Calculated properties

compound	symmetry	method	rigidity modulus [GPa]	Young's modulus (Y) [GPa]
Ni2(PO4)F	C2/c, no. 15	r2SCAN+U	57	151
SrIrO4	Cm, no. 8	r2SCAN	17	47
HgAl2Te4	I-4, no. 82	r2SCAN+rVV10	18	47
Li16Cu32GaGe3Si12	I4mm, no. 107	r2SCAN	51	133
Cd2GaAsS2	Cmc21, no. 36	r2SCAN+rVV10	24	64
Ti3W2ReSi12	P2, no. 3	r2SCAN	153	363
K15NaNi8O16	Cm, no. 8	r2SCAN+U	17	43
Cs3Pt3In5	P-6m2	r2SCAN	8	19
FeO2	P42/mnm	r2SCAN+U	68	177
CaCu6O8	Fm-3m, no. 225	r2SCAN	45	123
ordered RuGa0.5Al0.5	Fm-3m, no. 225	r2SCAN+rVV10	115	296
LaPrFeN2	Pnma, no. 62	r2SCAN	68	171